CuI in #216, tensile loading in the [100] direction, uniaxial stress state
functional: r²SCAN
remark: past the first instability in r2SCAN
true tensile stress at 60% strain: 14.9 GPa
true tensile stress at 62.5% strain: 14.9 GPa
true tensile stress at 65% strain: 14.9 GPa
true tensile stress at 67.5% strain: 14.9 GPa
true tensile stress at 70% strain: 14.8 GPa